First-principles data

ScSnSe2I (I-4m2) was studied in LDA, where its elastic constant C13 equals 32.03 GPa, its elastic constant C33 equals 80.97 GPa, its elastic constant C44 equals 8.25 GPa, its Poisson's ratio (Hill average) equals 0.372, its longitudinal speed of sound in a polycrystal equals 3.612 km/s and its transverse speed of sound in a polycrystal equals 1.633 km/s. Within PBE, delafossite AlAuO2 (R-3m, #166) is found to have an elastic constant C13 of 91.88 GPa, an elastic constant C33 of 447.6 GPa, an elastic constant C44 of 35.65 GPa, a Poisson's ratio (Hill average) of 0.317, a longitudinal speed of sound in a polycrystal of 5.391 km/s and a transverse speed of sound in a polycrystal of 2.792 km/s.